r2SCAN gives Ti$_2$FeNi (Fm$\bar{3}$m, #225) a Ti 3d orbital occupancy per atom of 2.9, a DOS-weighted average of E − E$_F$ over occupied Ti 3d states of -2.33 eV, a Fe 3d orbital occupancy per atom of 6.9, a DOS-weighted average of E − E$_F$ over occupied Fe 3d states of -2.09 eV, a Ni 3d orbital occupancy per atom of 8.7 and a DOS-weighted average of E − E$_F$ over occupied Ni 3d states of -2.92 eV.
r²SCAN shifted to the HSE06 gap predicts that CdPuO$_4$ (Cmmm, #65) has a refractive index along the a axis at 589 nm of 2.46, a refractive index at 589 nm for light polarized along b of 2.10 and a refractive index n$_c$ at 589 nm of 4.10.
r2SCAN predicts that RhPt$_6$Ag (P4/mmm, #123) has a second-order elastic constant C$_{11}$ of 314 GPa, a second-order elastic constant C$_{12}$ of 193 GPa, a second-order elastic constant C$_{13}$ of 202 GPa, a second-order elastic constant C$_{33}$ of 310 GPa, a second-order elastic constant C$_{44}$ of 98.3 GPa and a second-order elastic constant C$_{66}$ of 96.0 GPa.
r2SCAN predicts that ordered TaGa$_{0.5}$Al$_{0.5}$ (Cmcm, #63) has an Al 3p orbital occupancy per atom of 2.3 and a DOS-weighted average of E − E$_F$ over occupied Al 3p states of -4.06 eV.